DFT results

[GFN1-xTB (tight binding)] Ga4NP3 [Pmm2]: volume = 20 Å³ per atom
[DD-r²SCANH] LaBi2O4Br [P4/mmm], -1.6% strain applied along the [100] axis: calculated smallest direct gap = 3.428 eV